| compound | system | method | remark | segregation energy relative to the most stable site in bulk Cu (negative = favourable) [eV] |
|---|---|---|---|---|
| cobalt diffusion along the CSL heterointerface of Cu(111) and N-terminated TaN(0001) in the WC structure | 4:3 heterointerface supercell, azimuthal angle 30°, misfit strain of -0.6% and -0.6% accommodated in TaN | RPBE | the same calculation in r2SCAN missed its lab check; an idealized interface | -0.40 |
| Hf diffusion along the Σ11 (113)[1-10] symmetric tilt grain boundary in fcc Cu | - | PBEsol | the same calculation in r2SCAN missed its lab check | -0.40 |